According to r2SCAN+rVV10, C2H4 on alpha-cristobalite SiO2(101) bearing 4.9 surface Si-CH3 groups per nm² (associative (non-dissociative) adsorption at 0.61 nm⁻²) has a surface deformation energy of 0.02 eV, an energy cost of distorting the adsorbate from its free geometry to its adsorbed geometry of 0.00 eV, an adsorbate-surface interaction energy E_int at the adsorbed geometry of -0.22 eV, an adsorption energy contribution from nonlocal vdW correlation of -0.15 eV, a ΔZPE_ads of 0.03 eV and a top harmonic vibrational wavenumber of the adsorbate of 3216 cm⁻¹.
At the r2SCAN+rVV10 level, AlMe2(OiPr) adsorbed on hydroxylated anatase TiO2(001), with 4.7 terminal OH per nm² (coverage 0.78 per nm², intact) (remark: the real surface's reconstruction is left out) shows a surface deformation energy of 1.12 eV, an energy cost of distorting the adsorbate from its free geometry to its adsorbed geometry of 0.81 eV, an adsorbate-surface interaction energy E_int at the adsorbed geometry of -4.28 eV and an adsorption energy contribution from nonlocal vdW correlation of -0.56 eV.
At the r2SCAN+rVV10 level, O2/fluorinated m-HfO2(-111) (18.3 F nm⁻²) (associative (non-dissociative) adsorption at 0.76 nm⁻²) (remark: the surface is metastable, as it has a lower form) shows a surface deformation energy of 0.01 eV, an energy cost of distorting the adsorbate from its free geometry to its adsorbed geometry of 0.00 eV, an adsorbate-surface interaction energy E_int at the adsorbed geometry of -0.19 eV, an adsorption energy contribution from nonlocal vdW correlation of -0.13 eV, a ΔZPE_ads of 0.02 eV and a top harmonic vibrational wavenumber of the adsorbate of 1619 cm⁻¹.
At the r2SCAN+rVV10 level, HfCp(NMe2)3 adsorbed on Si(100)-(2×1), with one OH and one H on each dimer, and every OH on the same side of the row (associative (non-dissociative) adsorption at 0.85 nm⁻²) shows a surface deformation energy of 0.32 eV, an energy cost of distorting the adsorbate from its free geometry to its adsorbed geometry of 0.17 eV, an adsorbate-surface interaction energy E_int at the adsorbed geometry of -1.46 eV and an adsorption energy contribution from nonlocal vdW correlation of -0.61 eV.
At the r2SCAN+rVV10 level, BuOH adsorbed on amorphous Si3N4 with 4.3 NH2 and 4.3 NH per nm² (associative (non-dissociative) adsorption at 0.86 nm⁻²) (remark: one small patch, and a learned potential made the glass; the surface is metastable, as it has a lower form) shows a surface deformation energy of 0.07 eV, an energy cost of distorting the adsorbate from its free geometry to its adsorbed geometry of 0.06 eV, an adsorbate-surface interaction energy E_int at the adsorbed geometry of -1.14 eV and an adsorption energy contribution from nonlocal vdW correlation of -0.37 eV.
At the r2SCAN+rVV10 level, Hf(OiPr)4 adsorbed on hydroxylated α-Al2O3(0001), with 15.3 bridging OH per nm² (associative (non-dissociative) adsorption at 0.73 nm⁻²) shows a surface deformation energy of 0.52 eV, an energy cost of distorting the adsorbate from its free geometry to its adsorbed geometry of 0.87 eV, an adsorbate-surface interaction energy E_int at the adsorbed geometry of -3.57 eV and an adsorption energy contribution from nonlocal vdW correlation of -1.02 eV.
According to r2SCAN+rVV10, Mo(CO)6/Ge(100)-(2×1)-H (one H bonded to each dimer atom) (associative (non-dissociative) adsorption at 0.78 nm⁻²) has a surface deformation energy of 0.00 eV, an energy cost of distorting the adsorbate from its free geometry to its adsorbed geometry of 0.01 eV, an adsorbate-surface interaction energy E_int at the adsorbed geometry of -0.46 eV and an adsorption energy contribution from nonlocal vdW correlation of -0.36 eV.
At the r2SCAN+rVV10 level, BuNH2 adsorbed on TiN(111), with a full layer of NH in the places of the next N (coverage 1.08 per nm², intact) (remark: an idealized termination) shows a surface deformation energy of 0.03 eV, an energy cost of distorting the adsorbate from its free geometry to its adsorbed geometry of 0.00 eV, an adsorbate-surface interaction energy E_int at the adsorbed geometry of -0.59 eV and an adsorption energy contribution from nonlocal vdW correlation of -0.37 eV.